DFT results

At the PET-MAD-S 1.6+D3(BJ) (machine-learned potential) level, H2SeO3 in P1 (at 6 GPa) shows a volume of 8.9 Å³ per atom.
At the GGA-PBE level, As1 Nb1 P1 Ta1 in Cm (+2.4% [010] uniaxial strain, lateral dimensions fixed) shows a calculated E_gap of 0.00 eV.
At the GGA-PBE level, TiMoN2 in P-6 (+1% uniaxial strain along [11-20]) shows an E_strain of 1.036 meV atom⁻¹ and a uniaxial stress (tension positive) of 3.399 GPa.
At the HSE06@PBE level, ordered Ge₀.₁₂₅Si₀.₈₇₅C in Pm (keeping the SnSi₇C₈ lattice) shows a calculated minimum vertical band gap of 2.972 eV.